First-principles data

Compound; Space group; Case; Theory; Remark; Surface energy [J/m²]
Pt₂Ag₃; I4/mmm; (0 0 1) facet, 10.3 Å thick layer; GGA-PBEsol; -; 1.2
SmAgPb; P6₃mc; (10-10) facet, 4.2 Å thick layer; PET-OMat-S (machine-learned potential); -; 0.9
Pd₃AgZn; C2/m; (0 0 1) facet, 21.1 Å thick layer; PET-MAD-S 1.6 (machine-learned potential); -; 1.5
La₆GeTe₃S₂; C2/m; (0 1 0) facet, 19.3 Å thick layer; LDA; doubtful: it includes the strain energy of another functional's geometry; 0.9
Pd₂NiTe₆; P-31m; (10-10) facet, 11.9 Å thick layer; SOGGA; doubtful: it includes the strain energy of another functional's geometry; 0.7
Mg₂Cd₃S₄Te; R3m; (11-20) facet, 8.3 Å thick layer; optB88-vdW; doubtful: it includes the strain energy of another functional's geometry; 0.5
MgAs₂O₆; P-31m; (11-20) facet, 7.2 Å thick layer; r²SCAN; -; 1.5
Ti₂TaBi; P4/mmm; (1 1 0) facet, 9.8 Å thick layer; GGA-PBEsol; -; 1.4